{"compound": "Ti3Co2NiSiGe2", "space_group": "Pm", "method": "SevenNet-0 (machine-learned potential)", "formation energy [eV per atom]": -0.73}
{"compound": "NbSiC2", "space_group": "P3m1", "method": "DFT (PBE)", "formation energy [eV per atom]": 0.00}
{"compound": "ScInN2", "space_group": "Pmm2", "method": "r2SCAN meta-GGA", "formation energy [eV per atom]": -1.05}
{"compound": "Mg3Cd2ZnSe6", "space_group": "Cm", "method": "DFT-LDA", "formation energy [eV per atom]": -0.88}